{"compound": "rhombohedral Bi1 S1 Sb1 Te2", "space_group": "R3m", "system": "2D slab, 2-layer-thick film", "method": "PET-OMAD-S+D3(BJ) (machine-learned potential)", "energy of cleavage [J m-2]": 0.75}
{"compound": "rhombohedral Hf3 Se5 Te1", "space_group": "R3", "system": "2D slab, 2-layer-thick film", "method": "PBE+D3(BJ)", "energy of cleavage [J m-2]": 0.44}
{"compound": "alpha-GeSe", "system": "2D slab, 4-layer-thick film", "method": "rev-vdW-DF2", "remark": "doubtful", "energy of cleavage [J m-2]": 0.45}
{"compound": "trigonal Se1 Te1 W1", "space_group": "P3̄m1", "system": "2D slab, 1L", "method": "rVV10", "energy of cleavage [J m-2]": 0.46}
{"compound": "monoclinic Hf1 S2 Te1", "space_group": "P2₁/m", "system": "2D slab, 1L", "method": "PBE+D3(BJ)", "energy of cleavage [J m-2]": 0.51}
{"compound": "MoO₃-II", "system": "2D slab, 1L", "method": "optB88-vdW", "energy of cleavage [J m-2]": 0.47}
{"compound": "orthorhombic Sb2 Se3", "space_group": "Pnma", "system": "2D slab, 3-layer-thick film", "method": "PET-OMAD-S+D3(BJ) (machine-learned potential)", "energy of cleavage [J m-2]": 0.85}
{"compound": "2H-NbS₂", "system": "2D slab, 3-layer-thick film", "method": "PBE+D3(BJ)", "energy of cleavage [J m-2]": 0.55}